Q: What does r2SCAN give for diffusion of the O(N)-Va(N) complex in osbornite (titanium nitride) (path: the lowest for long-range travel) (remark: not checked against measurements)?
A: The diffusion energy barrier is 3.32 eV.

Task: estimate the r2SCAN result for Pt migration by the interstitial mechanism in diamond cubic Si [Fd-3m] (path: the lowest for long-range travel, charge 0) (remark: an unconfirmed saddle).
Answer: diffusion energy barrier 0.29 eV

Q: What does r2SCAN give for diffusion of the Al vacancy along the (112)[1-10] symmetric tilt grain boundary in θ-CuAl2 (remark: not checked against measurements)?
A: The [1-10] migration barrier is 1.12 eV, the [11-1] migration barrier is 1.12 eV, the minimum migration barrier over directions, relative to the bulk value is 0.56 eV and the migration barrier in the easiest direction minus the bulk's, plus the segregation energy is -0.68 eV.

Q: What does RPBE on r2SCAN geometries give for Al migration by the vacancy mechanism in ZrN [Fm-3m] (on Zr's site, paired with a vacancy of Zr) (remark: not checked against measurements; activation energies built on it missed their lab check)?
A: The E_m (3D) is 3.68 eV and the energy of the highest solute–vacancy exchange transition state above the lowest-energy solute–vacancy pair is 1.73 eV.